Calculated properties

[r²SCAN+U] CeNi(BO3)2 (space group R-3, No. 148): elongation of the Wulff shape = 1, flatness of the crystal's equilibrium form = 1.358, surface area fraction of the dominant form on the equilibrium crystal shape = 75 %, weighted surface energy of the Wulff shape = 0.86 J/m², formation energy of a 5-nanometer particle = -2.617 eV atom⁻¹